Calculated properties

DFT-r2SCAN gives shandite-type Pb₂Rh₃S₂ a field gradient Vzz (Rh) of 2.44 ×10²¹ V/m², a field gradient's asymmetry (Rh) of 0.65, a field gradient Vzz (S) of -2.39 ×10²¹ V/m², a field gradient's asymmetry (S) of 0.00, a quadrupole coupling size (S) of 4.01 MHz and a highest NQR line (S) of 2.01 MHz.

DFT-r2SCAN gives MgRhPtAl (space group F-43m) a volume of 14.2 Å³ per atom.

DFT-r2SCAN predicts that Cr₂NiAg₂S₆ (space group C2/m) has a mean spins with what they induce (Cr) of 2.89 μB.

DFT-r2SCAN predicts that BaCa3Au4 (space group P4/mmm) has a width of hyperbolic range of 0.00 eV and a mean interband ε2 from 800 to 2500 nm of 16.

r²SCAN+U predicts that SrMnO₄B (space group Pnma) has an effective density of valence states at 300 K of 4.2e+19 per cm³, a distance to the next valence band of its spin of 0.32 eV and a distance to the valence top of the other spin of 1.32 eV.

r²SCAN+rVV10 gives C₆H₆Cl₅NZr (space group P2₁/c) a quadrupole coupling size (Zr) of 16.5 MHz and a highest NQR line (Zr) of 4.49 MHz.

DFT-r2SCAN predicts that GaCuTa (space group Amm2) has a states at Fermi level with spin-orbit coupling of 0.33 per eV per atom.

DFT-r2SCAN gives Ru₂MnTa₃ (space group Cmmm) a mean Bader basin volume (Ta) of 14.0 Å³, a mean Bader basin volume (Mn) of 13.2 Å³ and a mean Bader basin volume (Ru) of 18.2 Å³.

r²SCAN+rVV10 gives Sr2ZnAsP (space group Cmc21) a bulk over shear modulus of 2.00, a longitudinal sound speed of 4.21 km/s, a transverse sound speed of 2.31 km/s, a mean sound speed of 2.57 km/s, a Debye temperature of 259 K and a minimum lattice thermal conductivity of 0.56 W/(m K).

DFT-r2SCAN gives LaMg9Ni3 (space group C2/m) a wavelength (dip in reflectance) of 720 nm and a reflectance (dip in reflectance) of 61 %.

r²SCAN+U predicts that α-VO(TeO3) (space group P21/c) has an elastic constant (C44) of 56.3 GPa, an elastic constant (C55) of 60.4 GPa, an elastic constant (C66) of 49.3 GPa, an elastic constant (C15) of -4.3 GPa, an elastic constant (C25) of 8.2 GPa and an elastic constant (C35) of -15.5 GPa.

DFT-r2SCAN predicts that TiScS (space group P4/nmm) has a bulk modulus of 101 GPa.